{"compound": "rearranged fluorinated monoclinic ZrO2(-111) with surface F, after 2-for-1 replacement of oxygen by fluorine (0.8 O replaced per nm²)", "system": "A = 1.33 nm² per surface cell", "method": "r²SCAN+rVV10", "remark": "a rebuilt layer, which a real surface needn't reach; from a provisional projection", "mean F-Zr ICOHP for added F bonded to 2 Zr [eV]": -3.72, "mean ICOBI per F–Zr bond, added F with 2 Zr neighbours": 0.41}